Br3ClGe2Y4 (space group #8) / rVV10 / enthalpy of formation -1.7 eV atom⁻¹
potassium sodium tin chloride (KNaSn2Cl6) (space group #146) / SG4 / hole effective mass mh* harmonically averaged over directions 1.200 mₑ
scandium indium aluminum nitride (Sc3InAl2N6) (space group #156) / PBEsol (remark: doubtful) / c-axis lattice thermal conductivity at 300 K 6.747 W/mK
Nb-Ru-Cu-Al compound NbRuCuAl (space group #216) / PBEsol / bulk elastic modulus 203 GPa